DFT results

According to PW91, Ti<sub>6</sub>TaNbSi<sub>8</sub> [Cmmm, No. 65] (remark: doubtful: it includes the strain energy of another functional's geometry) has a Ti<sub>3</sub>TaSi<sub>4</sub>–Ti<sub>3</sub>NbSi<sub>4</sub> mixing energy (Pmmm endmembers as reference) of 0.007 meV atom⁻¹.